{"compound": "indium aluminum telluride (In2AlTe4)", "space_group": "I-42m", "method": "AM05", "density of states N(E) averaged over approximately EF ± 0.4 eV [states/eV per atom]": 0.289}
{"compound": "platinum vanadium selenide (PtV2Se6)", "space_group": "C2/m", "method": "r2SCAN", "density of states N(E) averaged over approximately EF ± 0.2 eV [states/eV per atom]": 0.377, "spin polarization near EF [%]": 60.64, "max. atomic spin moment ms [Bohr magnetons]": 1.365}
{"compound": "Zr3IrNi2Zn3 intermetallic", "space_group": "P-62m", "system": "(10-10) facet, 12.2 Å thick film", "method": "HSE06", "density of states N(E) averaged over approximately EF ± 0.2 eV [states/eV per atom]": 0.500}
{"compound": "magnesium gallium aluminum nitride (Mg3GaAlN4)", "space_group": "Cc", "system": "indium at the aluminum position, substitution level 1/4", "method": "HSE06", "substitution energy E_sub [eV]": 3.9}
{"compound": "Nb7ReRh8 intermetallic", "space_group": "I4/mmm", "system": "dopant pair: middle", "method": "PBEsol", "density of states N(E) averaged over approximately EF ± 0.4 eV [states/eV per atom]": 0.768}
{"compound": "Ba3Ge2Te6", "space_group": "I4/mmm", "system": "neutral barium interstitial, 33-atom simulation cell, with respect to the elemental phases", "method": "MACE-MPA-0 (machine-learned potential)", "formation energy [eV]": -1.7}
{"compound": "AuAg4Al intermetallic", "space_group": "Cmmm", "method": "PBEsol", "V/N [Å³ per atom]": 16}
{"compound": "Ru2PtCoAl4 intermetallic", "space_group": "P4/mmm", "method": "PBEsol", "lattice parameter a [Å]": 4.206, "c-axis length [Å]": 5.873, "crystal density [g/cm3]": 9.016, "mean nearest-neighbour distance [Å]": 2.553, "mean interatomic distance between cobalt and its 8 nearest neighbouring atoms [Å]": 2.590}